DFT results

At the SOGGA level, ZrTi3Au4In8 (I4/mmm) shows a near-Fermi-level density of states (DOS, window half-width ≈ 0.4 eV) of 0.500 states/eV per atom and a formation energy referenced to the P4/mmm phases of TiAuIn2 and ZrAuIn2 of 4.248 meV/atom.
At the DFT (r2SCAN) level, a neutral Ni-on-Zn antisite (next to 4 Fe and 8 Zn) in FeNiZn2 (P4mm) (32-atom cell) shows a near-Fermi-level density of states (DOS, window half-width ≈ 0.4 eV) of 0.496 states/eV per atom, a spin polarization near E_F of -39.11 %, a net spin magnetization integrated over the cell of 27.2 μB and a highest spin magnetic moment among all atomic sites of 3.017 μB.